Calculated properties

According to diffusion Monte Carlo on cohesion (with LDA's fixed nodes, against r²SCAN), BaSe3 (P-421m) has a ΔE_coh (DMC − DFT) of 0.02 eV/atom.
According to diffusion Monte Carlo on cohesion (with LDA's fixed nodes, against r²SCAN), KCN (Pmmn) has a ΔE_coh (DMC − DFT) of 0.06 eV/atom.
According to diffusion Monte Carlo on cohesion (with LDA's fixed nodes, against r²SCAN), Ca2Si (Fm-3m) has a ΔE_coh (DMC − DFT) of -0.26 eV/atom.
According to diffusion Monte Carlo on cohesion (with LDA's fixed nodes, against r²SCAN), As2O3F4 (No. 15) has a ΔE_coh (DMC − DFT) of 0.05 eV/atom.
At the diffusion Monte Carlo on cohesion (with LDA's fixed nodes, against r²SCAN+rVV10) level, Be4AlC2N (No. 186) shows a ΔE_coh (DMC − DFT) of -0.34 eV/atom.
According to diffusion Monte Carlo on cohesion (with LDA's fixed nodes, against r²SCAN+rVV10), arsenic pentafluoride (No. 155) has a ΔE_coh (DMC − DFT) of 0.04 eV/atom.
At the diffusion Monte Carlo on cohesion (with LDA's fixed nodes, against r²SCAN+rVV10) level, SbO(PO4) (C2/c) shows a ΔE_coh (DMC − DFT) of -0.07 eV/atom.
At the diffusion Monte Carlo on cohesion (with LDA's fixed nodes, against r²SCAN+rVV10) level, CaAs2O6 (No. 162) shows a ΔE_coh (DMC − DFT) of -0.12 eV/atom.